Calculated properties

Within GGA-PBEsol, the (110) facet of tetragonal Ti₄RuCoCu₂ [P4mm] (6.5 Å thin film) is found to have a work function of 4.4 eV.

The (110) facet of tetragonal ZrAu [P4/mmm] (10.7 Å thin film) was studied in LDA, where its work function equals 3.8 eV.

Within HSE, the (110) facet of tetragonal TaNi₂Al₃ [P4/mmm] (8.1 Å thin film) is found to have a work function of 4.6 eV.

The (101̄1) facet of trigonal tantalum hemicarbide [P3̄1m] (10.1 Å thin film) was studied in r²SCAN, where its work function equals 3.2 eV.

Within GGA-PBEsol, the (010) facet of monoclinic Ti₂Nb₃N₅ [C2/m] (8.6 Å thin film) is found to have a work function of 3.0 eV.

Within r²SCAN, the (110) facet of tetragonal Zr₂MoCu [P4/mmm] (4.7 Å thin film) is found to have a work function of 3.9 eV.

Within HISS, the (001) facet of monoclinic EuGa [C2/m] (10.5 Å thin film) is found to have a work function of 2.8 eV.

Within GGA-PBEsol, the (010) facet of orthorhombic La₂RhSn₄ [Amm2] (6.9 Å thin film) (remark: doubtful: the cell's symmetry or starting geometry may have kept it from a lower structure) is found to have a work function of 3.8 eV.

Within HSE, the (101) facet of tetragonal triuranium silicide [I4/mcm] (4.8 Å thin film) is found to have a work function of 3.6 eV.

Within LDA, the (0001) facet of hexagonal Ca₃WN₃ [P6₃/m] (12.5 Å thin film) is found to have a work function of 2.1 eV.

The (010) facet of monoclinic Ca₂Zn₃In [Cm] (9.1 Å thin film) was studied in GGA-PBEsol, where its work function equals 3.7 eV.

Within r2SCAN+SOC, the (110) facet of tetragonal TiRhCu [I4mm] (4.4 Å thin film) is found to have a work function of 4.5 eV.